First-principles data

Calculations on In₃GaAl₂Sb₆ in C222 with SevenNet-l3i5 (machine-learned potential) (remark: without LO-TO splitting) yield a highest zone-center phonon frequency of 264 cm-1.

Calculations on Ca₂ScVO₆ in P4/mmm with PET-OMat-S (machine-learned potential) (remark: without LO-TO splitting) yield a highest zone-center phonon frequency of 789 cm-1.

With SevenNet-l3i5 (machine-learned potential), we obtain for WNbPt₂ in Cmmm (remark: without LO-TO splitting) a highest zone-center phonon frequency of 196 cm-1.

With DFT (PBEsol), we obtain for Cs2NbO3F in I4mm (remark: without LO-TO splitting) a highest zone-center phonon frequency of 793 cm-1.

Calculations on TaTiNi₂ in P4/mmm with PET-OMat-S (machine-learned potential) (remark: without LO-TO splitting) yield a highest zone-center phonon frequency of 225 cm-1.

With PET-OMAD-S (machine-learned potential), we obtain for ordered YSe₀.₈S₀.₂ in I4/mmm (remark: without LO-TO splitting) a highest zone-center phonon frequency of 299 cm-1.

With DFT (PBEsol), we obtain for a sheet of VS2 (remark: without LO-TO splitting) a highest zone-center phonon frequency of 454 cm-1.

With DFT (PBEsol), we obtain for Na₂YSbO₄ in P2/m (remark: without LO-TO splitting) a highest zone-center phonon frequency of 475 cm-1.

Calculations on Np in P4/nmm (+3% (001) biaxial strain, out-of-plane dimension fixed) with CHGNet 0.3.0 (machine-learned potential) (remark: doubtful: it relaxed to a cell whose proportions differ from the given one's by over 8%; without LO-TO splitting) yield a highest zone-center phonon frequency of 123 cm-1.

Calculations on Zn2SiSe4 in Fd-3m with DFT (PBEsol) (remark: without LO-TO splitting) yield a highest zone-center phonon frequency of 345 cm-1.

With MACE-MPA-0 (machine-learned potential), we obtain for CsRbCu4As2 in Pmm2 (remark: without LO-TO splitting) a highest zone-center phonon frequency of 231 cm-1.

With PET-OMAD-S (machine-learned potential), we obtain for ordered AgIn₀.₅Ga₀.₅Te₂ in I4̄2m (remark: without LO-TO splitting) a highest zone-center phonon frequency of 204 cm-1.